r2SCAN meta-GGA predicts that Mn₂Fe₃Ga₃ (Cm) has a mean atomic volume of 13.2 Å³ per atom. r2SCAN meta-GGA predicts that Dy₃Pd₃Pb₃H (P6̄2c) (spin polarization neglected) has a mean atomic volume of 20.4 Å³ per atom. r2SCAN meta-GGA predicts that Ta3Nb2Re (Cmmm) has a mean atomic volume of 17.3 Å³ per atom. r2SCAN+rVV10 gives InGa₃N₄ (Cm) a mean atomic volume of 12.3 Å³ per atom. r2SCAN meta-GGA gives Zn₃TeS₂ (Cc) a mean atomic volume of 22.3 Å³ per atom. r2SCAN meta-GGA gives DySnSbO6 (P312) a mean atomic volume of 13.1 Å³ per atom. r2SCAN meta-GGA gives W₂₄Mo₇Si (Fm3̄m) a mean atomic volume of 15.7 Å³ per atom. r2SCAN meta-GGA predicts that Ag₆PdF₁₂ (R3̄) has a mean atomic volume of 14.7 Å³ per atom. r2SCAN+rVV10 gives HgIn4Te2Se (P2/m) a mean atomic volume of 27.6 Å³ per atom. HSEsol predicts that Cu12Nb3SbTe16 (I-43m) has a mean atomic volume of 26.0 Å³ per atom. r2SCAN meta-GGA predicts that Mg₇Ga (Pmmn) has a mean atomic volume of 21.3 Å³ per atom. r2SCAN+rVV10 predicts that SrAl(HAsO₄)(AsO₄)·2H₂O (P2₁) has a mean atomic volume of 12.2 Å³ per atom. r2SCAN+rVV10 gives In₃₁TcTe₁₆Se₃₂ (Cm) a mean atomic volume of 33.7 Å³ per atom. r2SCAN meta-GGA gives NdCo4Ga (P6/mmm) a mean atomic volume of 14.9 Å³ per atom. r2SCAN+rVV10 gives ScNbRu₂ (Fm3̄m) a mean atomic volume of 15.8 Å³ per atom. r2SCAN+rVV10 predicts that K2TeSe2 (Cmc21) has a mean atomic volume of 31.3 Å³ per atom. r2SCAN meta-GGA gives Li₂HfTeO₆ (R3) a mean atomic volume of 10.6 Å³ per atom. r2SCAN meta-GGA gives HfTiN (Imma) a mean atomic volume of 14.1 Å³ per atom. r2SCAN meta-GGA gives CaMg₂N₂ (P3̄m1) a mean atomic volume of 13.1 Å³ per atom. r2SCAN0 gives YZn8Ti7F48 (R-3) a mean atomic volume of 13.2 Å³ per atom. r2SCAN+rVV10 predicts that CaCu₃Ga₂ (P6/mmm) has a mean atomic volume of 15.7 Å³ per atom. r2SCAN meta-GGA predicts that Ti₃VC₄ (R3̄m) has a mean atomic volume of 9.8 Å³ per atom. PBE0 predicts that Ca₃La₂YAg₃F₁₈ (P3) has a mean atomic volume of 13.7 Å³ per atom. HSE06 hybrid DFT gives CaNbO₄ (Imma) a mean atomic volume of 12.4 Å³ per atom.